Computed values

Within HSE06 on r2SCAN geometries, an O atom (bonded to 2 In and 2 Zn; 2.77 Å from the defect) at interstitial H (charge -1; as H on metal; nearest metals In at 1.8 Å, In at 2.0 Å, Ga at 2.7 Å, Zn at 2.7 Å and Zn at 3.0 Å) in InGaZnO<sub>4</sub> in the amorphous phase (remark: such values missed their lab check; a learned potential made the glass; usually not the lowest form at this charge; includes a lasting rearrangement of the glass; the sign means little, as η is near 1) is found to have a ¹⁷O quadrupole coupling constant (C_Q) of -3.65 MHz.